Calculated properties

Formula; Space group; System; Method; Remark; top zone-centre optical mode [1/cm]
NaSnP (sodium tin phosphide); P63mc; +3% biaxial strain in the (10-10) plane, other dimensions held; DFT (PBE); without LO-TO splitting; 297